First-principles data

bare β-Si3N4(10-10), surface N atom (bonded to 3 Si, and to B of the adsorbate; 0.4 Å above the adsorbate-free surface's top heavy atom) beside intact adsorbed BCl3, coverage 0.76 per nm² by r²SCAN ΔSCF on r²SCAN+rVV10 geometries (remark: its lab check passed, but had no case like this; at best metastable, as a reacted form is lower; a bond of the surface opens) -> N 1s BE (vs. E_vac of the adsorbate-free surface, one-point calibration to experiment) 405.53 eV, N 1s BE shift from the substrate signal 2.02 eV, initial-state component of the N 1s binding energy shift with respect to the substrate line 2.03 eV, final-state component of the N 1s CLS (referenced to the substrate line) -0.01 eV